Fe$_5$Ir$_3$ in Cmmm, compare: elements
functional: GGA-PBEsol
volume calculated with the PBEsol functional: 12.62 A^3/atom
E$_{form}$ at the PBEsol level: 0.078 eV/atom
maximum atomic moment m$_{max}$ at the PBEsol level: 2.74 μ_B